Calculated properties

compound  system  functional  remark  ground-state Bader charge of C [e]  Bader charge on core-ionised C, counting the hole's positive charge [e]  ΔN$_{Bader}$ of the adsorbate (core-hole state minus ground state, overestimates charge transfer)  difference between the highest and lowest initial-state C 1s shifts of like atoms [eV]
α-cristobalite SiO2(101) with 2.4 OSiMe3 and 2.4 OH per nm²  C atom (in C2H6N; bonded to 3 H and N; C-N 1.47 Å; one of 2 alike) of reacted Sn(NMe2)4 (split into C4H12N2Sn (with no bond to the surface), C2H6N (on Si) and C3H9N (with CH3 from the slab, with no bond to the surface)), coverage 0.61 per nm²  r²SCAN on r²SCAN+rVV10 geometries  one of several forms of this termination; other products may be lower  0.31  -0.78  0.15  0.24